Crystal & System & Theory & Remark & Result \\
\hline
wz-CoO(0001) with 5.7 bridging OH nm⁻², as a model of the native oxide on cobalt & reaction O-H* + MoO2Cl2 → O-MoO2Cl* + HCl at a full inhibitor layer of butylphosphonic acid (bound by BuPO3H2 → PC4H10O3* + H*; 2.8 per nm²), 1.40 nm² cell & HSE06-D3(BJ)//r2SCAN+rVV10 & not checked against measurements; other bonds change too & reaction energy (from the separated reactants to the adsorbed products) -0.51 eV; reaction energy (from the separated reactants to the separated products) -0.07 eV \\
Si0.5Ge0.5(100)-(2×1), with one H on each dimer atom & reaction Si-H* + RuCp2 → Si-Ru(C5H5)* + CpH (with further changes of bonds; RuCp2 = bis(cyclopentadienyl)ruthenium), 1.22 nm² cell & r2SCAN+rVV10 & not checked against measurements; one random arrangement of the alloy; other bonds change too & reaction energy (from the separated reactants to the separated products) 0.29 eV \\
TiN (100), bare & reaction [C6H5S]* + Mo(CO)6 → [C6H5S]Mo(CO)5* + CO at a full inhibitor layer of benzenethiol (bound by PhSH → C6H5S* + ½ H2; 2.8 per nm²), 1.78 nm² cell & optB88-vdW//r2SCAN+rVV10 & not checked against measurements & reaction energy (from the separated reactants to the adsorbed products) -0.16 eV \\
OH-terminated amorphous HfO2 (6.7 OH nm⁻²) & reaction Hf(NMe2)4 → HfC8H24N4(H)* (in which the surface's O-H bond parts, with what it took from the surface in brackets; Hf(NMe2)4 = tetrakis(dimethylamido)hafnium) at a full inhibitor layer of (dimethylamino)dimethyl(3,3,3-trifluoropropyl)silane (bound by SiMe2(C2H4CF3)(NMe2) + H* → SiC5H10F3* + C2H7N; 1.7 per nm²), 1.19 nm² cell & r2SCAN+rVV10 & not checked against measurements; a product has no bond to the surface, and might desorb; one patch of a glass that a learned potential made & reaction energy (from the separated reactants to the adsorbed products) -0.33 eV \\
(110)-oriented Mo with a (2×1) superstructure of O in threefold hollows (one O per two surface Mo atoms) & reaction MoCl5 → MoCl4* + Cl* at a full inhibitor layer of aniline (bound by aniline → C6H6N* + ½ H2; 3.9 per nm²), less one molecule per cell,, 1.82 nm² cell & rev-vdW-DF2//r2SCAN+rVV10 & not checked against measurements & reaction energy (from the separated reactants to the adsorbed products) -1.54 eV \\
amorphous TiO2 with 4.1 OH per nm² & reaction [C5H7O2]* + TiCl4 → Cl* + [C5H7O2]TiCl3* at a full inhibitor layer of acetylacetone (enol) (bound by Hacac + OH* → C5H7O2* + H2O; 2.0 per nm²), less one molecule per cell,, 1.46 nm² cell & ωB97M-V//r2SCAN+rVV10 & not checked against measurements; one patch of a glass that a learned potential made & reaction energy (from the separated reactants to the adsorbed products) -0.51 eV \\
a-Si3N4 surface at coverages of 4.3 nm⁻² for F and 4.3 nm⁻² for NH & reaction F* + Hf(OtBu)4 → OtBu* + HfF(OtBu)3 (Hf(OtBu)4 = tetrakis(tert-butoxo)hafnium), 1.16 nm² cell & rev-vdW-DF2//r2SCAN+rVV10 & not checked against measurements; its edge-sharing tetrahedra may be unusually reactive; one patch of a glass that a learned potential made; the slab has a lower form & reaction energy (from the separated reactants to the adsorbed products) -1.39 eV; reaction energy (from the separated reactants to the separated products) -0.30 eV; desorption energy of the gaseous product 1.08 eV \\
bare Cu(111) & reaction C4H9S* + H2 → Et2S + H* at a full inhibitor layer of diethyl sulfide (bound by Et2S → C4H9S* + ½ H2; 2.7 per nm²), 1.48 nm² cell & rev-vdW-DF2//r2SCAN+rVV10 & r2SCAN+rVV10 missed its lab check on layers' densities and losses; other bonds change too & reaction energy (from the separated reactants to the separated products) -0.16 eV; desorption energy of the gaseous product 0.72 eV \\
amorphous SiO2 surface with 4.1 F atoms per nm² & reaction RuCp2 → Ru(C5H5)* + C5H5* (opening one of the surface's Si-O bonds; RuCp2 = bis(cyclopentadienyl)ruthenium), 1.45 nm² cell & rev-vdW-DF2//r2SCAN+rVV10 & not checked against measurements; one patch of a glass that a learned potential made; the slab has a lower form & reaction energy (from the separated reactants to the adsorbed products) 2.73 eV \\
bare Pt(111) & reaction Ru(tmm)(CO)3 → C7H5O3Ru* + H* (by C-H scission; Ru(tmm)(CO)3 = tricarbonyl(trimethylenemethane)ruthenium) at a full inhibitor layer of 3-hexyne (bound by hexyne → C6H9* + ½ H2; 3.0 per nm²), 1.67 nm² cell & r2SCAN+rVV10 & not checked against measurements & reaction energy (from the separated reactants to the adsorbed products) 1.56 eV \\
NiAl (110), bare & reaction [C6H6N]* + MoO2Cl2 → Cl* + [C6H6N]MoO2Cl at a full inhibitor layer of aniline (bound by aniline → C6H6N* + ½ H2; 4.3 per nm²), 0.92 nm² cell & r2SCAN+rVV10 & not checked against measurements & reaction energy (from the separated reactants to the adsorbed products) -1.73 eV; reaction energy (from the separated reactants to the separated products) -0.13 eV \\
amorphous WO3 with 4.1 OH per nm² (a model of tungsten's native oxide) & reaction MoCl5 → MoCl4* + Cl* at a full inhibitor layer of 3-hexyne (bound by hexyne + H* → C6H11*; 2.7 per nm²), 1.46 nm² cell & optB88-vdW//r2SCAN+rVV10 & not checked against measurements; one patch of a glass that a learned potential made & reaction energy (from the separated reactants to the adsorbed products) -1.06 eV \\
amorphous Si2N2O surface terminated with 1.7 NH2, 3.4 OH and 3.4 NH groups per nm² & reaction O-H* + Mo(PhEt)2 → O-Mo(PhEt)(PhEt·H)* (Mo(PhEt)2 = bis(ethylbenzene)molybdenum), 1.18 nm² cell & rev-vdW-DF2//r2SCAN+rVV10 & not checked against measurements; its edge-sharing tetrahedra may be unusually reactive; one patch of a glass that a learned potential made; the slab has a lower form & reaction energy (from the separated reactants to the adsorbed products) -0.07 eV \\
pristine cubic TaN(100), distorted & reaction Mo(C6H6)2 → Mo(C6H6)* + C6H6*, 1.54 nm² cell & RPBE//r2SCAN+rVV10 & not checked against measurements; a structure isn't fully relaxed; its electronic state is in doubt; the ideal slab's distortion is peculiar to this cell & reaction energy (from the separated reactants to the adsorbed products) -1.13 eV \\
amorphous MoO3 with an OH density of 4.1 nm⁻², as a model of native Mo oxide & reaction Mo(C6H6)2 → C12H11Mo* + H* (by C-H scission, and then H2O leaves to the gas, taking the surface's OH with it), 1.46 nm² cell & r2SCAN+rVV10 & not checked against measurements; a structure isn't fully relaxed; one patch of a glass that a learned potential made; other bonds change too & reaction energy (from the separated reactants to the separated products, with the surface annealed) -0.89 eV \\
H/Si(110) (1 H on each first-layer Si) & reaction Mo(CO)6 → Mo(CO)5* + CO, 1.25 nm² cell & rev-vdW-DF2//r2SCAN+rVV10 & not checked against measurements & reaction energy (from the separated reactants to the adsorbed products) 0.57 eV; reaction energy (from the separated reactants to the separated products) 0.68 eV; desorption energy of the gaseous product 0.11 eV \\
rutile SnO2(110) with 4.7 nm⁻² terminal OH and 4.7 nm⁻² bridging OH & reaction O-H* + MoO2Cl2 → O-MoO2Cl* + HCl, 1.29 nm² cell & rev-vdW-DF2//r2SCAN+rVV10 & not checked against measurements; sensitive to the slab's thickness & reaction energy (from the separated reactants to the adsorbed products) -0.30 eV; reaction energy (from the separated reactants to the separated products) -0.11 eV; desorption energy of the gaseous product 0.18 eV \\
non-crystalline RuO2 skin on Ru(0001) carrying 3.8 OH groups per nm² (native oxide of ruthenium, modelled) & reaction O-H* + Hf(NMe2)4 → O-Hf(NMe2)3* + HNMe2 (Hf(NMe2)4 = tetrakis(dimethylamido)hafnium) at a full inhibitor layer of butanethiol (bound by BuSH + OH* → C4H9S* + H2O; 3.8 per nm²), less one molecule per cell,, 1.57 nm² cell & rev-vdW-DF2//r2SCAN+rVV10 & not checked against measurements; its electronic state is in doubt; one patch of a glass that a learned potential made; the reference layer relaxed to a lower form & reaction energy (from the separated reactants to the adsorbed products) -0.55 eV \\
bare cobalt(0001) & reaction [C5H7O2]* + CoCp(CO)2 → [C5H7O2]Co(C5H5)(CO)* + CO (CoCp(CO)2 = dicarbonyl(cyclopentadienyl)cobalt) at a full inhibitor layer of acetylacetone (enol) (bound by Hacac → C5H7O2* + ½ H2; 2.7 per nm²), less one molecule per cell,, 1.47 nm² cell & r2SCAN+rVV10 & not checked against measurements & reaction energy (from the separated reactants to the adsorbed products) -1.53 eV; reaction energy (from the separated reactants to the separated products) 0.10 eV \\
Ge(100)-(2×1):H with one H per dimer atom & reaction Ge-H* + Si2H6 → Ge-SiH3* + SiH4, 1.28 nm² cell & rev-vdW-DF2//r2SCAN+rVV10 & not checked against measurements; other bonds change too & reaction energy (from the separated reactants to the adsorbed products) -0.58 eV; reaction energy (from the separated reactants to the separated products) -0.44 eV; desorption energy of the gaseous product 0.13 eV \\
bare tungsten(110) & reaction HfCp(NMe2)3 → C11H22HfN3* + H* (by C-H scission; HfCp(NMe2)3 = (cyclopentadienyl)tris(dimethylamido)hafnium) at a full inhibitor layer of (dimethylamino)dimethyl(octyl)silane (bound by SiMe2(nOct)(NMe2) → SiC11H26N* + CH3*; 1.3 per nm²), 1.48 nm² cell & optB88-vdW//r2SCAN+rVV10 & not checked against measurements & reaction energy (from the separated reactants to the adsorbed products) -0.39 eV \\
hydroxylated hexagonal La2O3(0001) slab with a surface OH concentration of 10.0 nm⁻² & reaction [C4H9S]* + MoO2Cl2 → Cl* + [C4H9S]MoO2Cl at a full inhibitor layer of butanethiol (bound by BuSH + OH* → C4H9S* + H2O; 5.8 per nm²), 1.20 nm² cell & HSE06-D3(BJ)//r2SCAN+rVV10 & not checked against measurements; other bonds change too; the slab has a lower form; the surface has many forms, and lower ones may exist & reaction energy (from the separated reactants to the separated products) -0.14 eV \\
bare NiSi(010), in the setting Pnma, whose b is the shortest axis & reaction [C4H9S]* + MoO2Cl2 → Cl* + [C4H9S]MoO2Cl at a full inhibitor layer of butanethiol (bound by BuSH → C4H9S* + H*; 4.4 per nm²), less one molecule per cell,, 1.13 nm² cell & rev-vdW-DF2//r2SCAN+rVV10 & not checked against measurements; other bonds change too; the reference layer relaxed to a lower form; the slab has a lower form & reaction energy (from the separated reactants to the adsorbed products) -0.42 eV; reaction energy (from the separated reactants to the separated products) 0.29 eV \\
(0001)-oriented AlN (uppermost Al sites ¾ NH2, ¼ NH3) with N-bound MoOCl3 left by HCl elimination between MoOCl4 and a surface N-H group & reaction MoOCl3* + H2 → MoHOCl2* + HCl, 1.00 nm² cell & rev-vdW-DF2//r2SCAN+rVV10 & not checked against measurements; the polar slab has an unscreened field; the precursor's own reaction is doubtful & reaction energy (from the separated reactants to the adsorbed products) 0.45 eV; reaction energy (from the separated reactants to the separated products) 0.86 eV; desorption energy of the gaseous product 0.41 eV \\